DFT results

We ran rev-vdW-DF2//r2SCAN+rVV10 on the reaction Hf* + 4 F* + CO(g) → HfF4(CO)(g) at the added Hf atom (originally bonded to 6 F) on (100) surface of HfF4 with one extra HfF4 unit (surface area of 1.52 nm² per cell) (remark: not checked against measurements) and found that its energy change of the overall reaction per etched atom is 1.10 eV.

When the reaction Al* + 3 F* + PEt3(g) → Al vacancy + AlF3(PEt3)(g) at a top Al atom (originally bonded to 5 F) on 5-coordinate surface site on α-AlF3(01-12) (surface area of 1.92 nm² per cell) is calculated with ωB97M-V//r2SCAN+rVV10 (remark: not checked against measurements), the energy change of the overall reaction per etched atom is 3.82 eV.

We ran rev-vdW-DF2//r2SCAN+rVV10 on the etch reaction ScF3(s) + 2 CF3COOH(g) → ScF(CF3COO)2(g) + 2 HF(g) of bulk ScF3 (Pm-3m) (remark: only r2SCAN+rVV10 has a lab check's verdict) and found that its energy change of the overall reaction per etched atom is 2.94 eV.

We ran rev-vdW-DF2//r2SCAN+rVV10 on the reaction Zr* + 4 F* + 4 Sn(acac)2(g) → Zr vacancy + Zr(acac)4(g) + 4 SnF(acac)(g) at a top Zr atom (originally bonded to 6 F; already out on the surface, 6.4 Å from its lattice site) on ZrO2(-111) (monoclinic, fluorinated surface, 18.0 F/nm²) (rebuilt surface, 1.33 nm² simulation cell) (remark: r2SCAN+rVV10 missed its lab check on which materials etch; the surface has many rebuilt forms, and lower ones may exist; the surface is metastable, as it has a lower form) and found that its energy change of the overall reaction per etched atom is 1.40 eV.

When the reaction Zr* + 4 F* + N2H4(g) → ZrF4(N2H4)(g) at the added Zr atom (originally bonded to 6 F) on β-ZrF4(100) plus one ZrF4 formula unit (surface area of 1.54 nm² per cell) is calculated with rev-vdW-DF2//r2SCAN+rVV10 (remark: not checked against measurements), the energy change of the overall reaction per etched atom is 0.36 eV.

When the reaction La* + 3 Cl* + Hdmae(g) → La vacancy + LaCl2(dmae)(g) + HCl(g) (dmae = 2-dimethylaminoethoxide) at a top La atom (originally bonded to 8 Cl) on LaCl3(10-10) (surface area of 1.96 nm² per cell) is calculated with rev-vdW-DF2//r2SCAN+rVV10 (remark: r2SCAN+rVV10 missed its lab check on which materials etch), the energy change of the overall reaction per etched atom is 4.12 eV.

We ran RPBE//r2SCAN+rVV10 on the reaction Hf* + 4 F* + 2 Sn(acac)2(g) → Hf vacancy + HfF2(acac)2(g) + 2 SnF(acac)(g) at a top Hf atom (originally bonded to 6 F) on HfF4(-111) (surface area of 1.78 nm² per cell) (remark: r2SCAN+rVV10 missed its lab check on which materials etch) and found that its energy change of the overall reaction per etched atom is 0.21 eV.